{"formula": "Al2 Hf6 Pt1", "sg": "#189", "xc": "OFR2", "electronic density of states near the Fermi level (within about 0.2 eV) [states/eV per atom]": 0.798}